DFT results

Au5Sn2Sb2 (space group C2/m)
functional: DFT (r2SCAN)
average volume per atom: 24.1 Å3/atom